First-principles data

Mo (110), bare, reaction Mo-[C3H7Si]* + MoCl5 → Mo-MoCl4* + [C3H7Si]Cl at a full inhibitor layer of trichloro(propyl)silane (bound by Si(nPr)Cl3 → SiC3H7* + 3 Cl*; 2.0 per nm²), cell footprint 1.54 nm²
functional: r2SCAN+rVV10
remark: not checked against measurements; other bonds change too
E(adsorbed products) − E(separated reactants): -1.79 eV
overall reaction energy, separated reactants to separated products: 0.31 eV

reaction SiClI2* → SiI2* + Cl* on Ru/Si-terminated CsCl-type RuSi(110)
functional: rev-vdW-DF2
remark: not checked against measurements
reaction energy for separately adsorbed reactants and products: 0.85 eV

AlH(CH3)2Cl(ads) → Al(CH3)2Cl(ads) + H(ads) on Al-terminated Al3Ta(110)
functional: RPBE//rev-vdW-DF2
remark: this method puts whole depositions too far uphill
reaction energy for separately adsorbed reactants and products: 0.31 eV

reaction Cu(dmap)* + O* → Cu(CH3N(CH3)CH2C(CH3)O)* + OH* on Cu(111), dmap: 1-dimethylamino-2-propoxide
functional: RPBE//rev-vdW-DF2
remark: this method puts whole depositions too far uphill
reaction energy for separately adsorbed reactants and products: -0.58 eV